Computed values

* Bi2Hf24Zr11Ge11O96 [P1]: r²SCAN net magnetic moment μ 0.00 μB per atom